Simulation summary

Ni2Al3 in P-3m1, Ga migration by the vacancy mechanism, on Ni's site, paired with a vacancy of Ni | r2SCAN (remark: not checked against measurements) | impurity–vacancy binding energy (positive if attractive): 0.17 eV
NiAl in Pm-3m, Os migration by the vacancy mechanism, starting from Os on Al's site and a vacancy of Al, whose lowest pair has Os moved to Ni's site | optB86b-vdW on r2SCAN geometries (remark: not checked against measurements; a lower, disordered structure isn't counted) | impurity–vacancy binding energy (positive if attractive): 0.31 eV
TiSi in Pnma, no. 62, tin diffusing by the vacancy mechanism, on the Si site, paired with a V_Si, axes b < c < a | RPBE on r2SCAN geometries (remark: not checked against measurements) | impurity–vacancy binding energy (positive if attractive): 0.59 eV
ZrSi₂ in Cmcm, no. 63, antimony diffusing by the vacancy mechanism, on Si's site, paired with a Si vacancy, axes c < a < b | PBEsol on r2SCAN geometries (remark: not checked against measurements) | impurity–vacancy binding energy (positive if attractive): 0.23 eV
OsAl in Pm3̄m, no. 221, sodium diffusing by the vacancy mechanism, substituting for Al, as a complex with a vacant Al site | optB86b-vdW on r2SCAN geometries (remark: not checked against measurements; a lower, disordered structure isn't counted; in the lowest pair an atom of Os has filled the Al vacancy and left its own site empty) | impurity–vacancy binding energy (positive if attractive): 0.64 eV
TaN in P-62m, In migration by the vacancy mechanism, on Ta's site, paired with a vacancy of Ta | r2SCAN (remark: not checked against measurements; may not be converged with the cell's size) | impurity–vacancy binding energy (positive if attractive): -0.30 eV
RhAl in Pm3̄m, no. 221, manganese diffusing by the vacancy mechanism, substituting for Al, as a complex with a vacant Al site | optB86b-vdW on r2SCAN geometries (remark: not checked against measurements) | impurity–vacancy binding energy (positive if attractive): -0.07 eV
TaSi2 in P6222, Be migration by the vacancy mechanism, on Si's site, paired with a vacancy of Si | optB86b-vdW on r2SCAN geometries (remark: not checked against measurements) | impurity–vacancy binding energy (positive if attractive): -0.09 eV
TaB2 in P6/mmm, Pt migration by the vacancy mechanism, on Ta's site, paired with a vacancy of Ta | r2SCAN (remark: not checked against measurements; the ideal crystal is unstable in this method) | impurity–vacancy binding energy (positive if attractive): 0.56 eV
ScAl in Pm3̄m, no. 221, iron diffusing by the vacancy mechanism, substituting for Sc, as a complex with a vacant Sc site | r2SCAN (remark: not checked against measurements; may not be converged with the cell's size) | impurity–vacancy binding energy (positive if attractive): 0.21 eV
IrSi in Pnma, no. 62, germanium diffusing by the vacancy mechanism, Si-substitutional, in a pair with V_Si, axes chosen so that c > a > b | RPBE on r2SCAN geometries (remark: not checked against measurements) | impurity–vacancy binding energy (positive if attractive): 0.12 eV
Ta₂AlC in P6₃/mmc, no. 194, niobium diffusing by the vacancy mechanism, substituting for Al, as a complex with a vacant Al site | RPBE on r2SCAN geometries (remark: not checked against measurements) | impurity–vacancy binding energy (positive if attractive): -0.07 eV
ZrN in Fm3̄m, no. 225, antimony diffusing by the vacancy mechanism, substituting for N, as a complex with a vacant N site | PBEsol on r2SCAN geometries (remark: not checked against measurements) | impurity–vacancy binding energy (positive if attractive): 0.19 eV
MoP in P6̄m2, no. 187, niobium diffusing by the vacancy mechanism, substituting for Mo, as a complex with a vacant Mo site | PBEsol on r2SCAN geometries (remark: not checked against measurements; a structure wasn't relaxed in its final electronic state) | impurity–vacancy binding energy (positive if attractive): 0.01 eV
Mo₃Si in Pm3̄n, no. 223, ruthenium diffusing by the vacancy mechanism, substituting for Mo, as a complex with a vacant Mo site | r2SCAN (remark: not checked against measurements) | impurity–vacancy binding energy (positive if attractive): 0.44 eV
Ti₅Si₃ in P6₃/mcm, no. 193, beryllium diffusing by the vacancy mechanism, substituting for Ti, as a complex with a vacant Ti site | PBEsol on r2SCAN geometries (remark: not checked against measurements) | impurity–vacancy binding energy (positive if attractive): 0.08 eV